Calculated properties

- amorphous SiO2 with 4.1 OH per nm², reaction O-H* + HfCp2Cl2 → O-Hf(C5H5)2Cl* + HCl (HfCp2Cl2 = dichlorobis(cyclopentadienyl)hafnium) at a full inhibitor layer of bis(dimethylamino)dimethylsilane (bound by SiMe2(NMe2)2 + H* → SiC4H12N* + C2H7N; 2.1 per nm²), less one molecule per cell,, 1.45 nm² cell: HSE06-D3(BJ)//r²SCAN+rVV10 (remark: not checked against measurements; one patch of a glass that a learned potential made; the reference layer relaxed to a lower form; the slab has a lower form) E_TS − E(separated reactants) 0.21 eV, barrier height measured from the adsorbed state 1.20 eV, E_TS(inhibited) − E_TS(uninhibited), each at its best site 0.68 eV, adsorbed-product state energy with respect to the isolated reactants -0.21 eV, reaction energy from the separated reactants to the separated products -0.07 eV
- bare Ru(0001) surface, reaction Mo(cht)(CO)3 → C10H7MoO3* + H* (by C-H scission; Mo(cht)(CO)3 = tricarbonyl(cycloheptatriene)molybdenum), 1.01 nm² supercell: optB88-vdW//r²SCAN+rVV10 (remark: r2SCAN+rVV10 missed its lab check on barriers) E_TS − E(separated reactants) -3.16 eV
- bare W(110) surface, reaction MoCl5 → MoCl5* (between the inhibitors) at a full inhibitor layer of 1-hexene (bound by BuCHCH2 → C6H11* + ½ H2; 3.4 per nm²), 1.48 nm² supercell: rev-vdW-DF2//r²SCAN+rVV10 (remark: not checked against measurements; the inhibitors move aside, over an unknown barrier; the top may be a constrained point on the way into the layer) E_TS − E(separated reactants) -1.03 eV
- amorphous Si3N4 with 4.3 NH2 and 4.3 NH per nm², reaction [C4H11O3Si]* + Ru(tmm)(CO)3 → [C4H11O3Si]Ru(tmm)(CO)2* + CO (Ru(tmm)(CO)3 = tricarbonyl(trimethylenemethane)ruthenium) at a full inhibitor layer of butyltrihydroxysilane (bound by Si(nBu)(OH)3 + NH2* → SiC4H11O3* + NH3; 3.4 per nm²), 1.16 nm² cell: r²SCAN+rVV10 (remark: not checked against measurements; its edge-sharing tetrahedra may be unusually reactive; one patch of a glass that a learned potential made; the slab has a lower form) E_TS − E(separated reactants) 1.55 eV, barrier height measured from the adsorbed state 2.09 eV, adsorbed-product state energy with respect to the isolated reactants 1.24 eV, reaction energy from the separated reactants to the separated products 1.35 eV